Interstitial Mo in wurtzite GaN [P6₃mc, hexagonal] (charge +2, spin 1, about Cs symmetry, nucleus: Ga with 4 N at 1.93 to 1.96 Å, 3.88 Å from the atom with the most spin) was studied in r2SCAN on HSE06 geometries, where its e²qQ/h for ⁶⁹Ga equals 5.05 MHz and its net unpaired spin inside the atomic Voronoi polyhedron equals 0.014 electrons.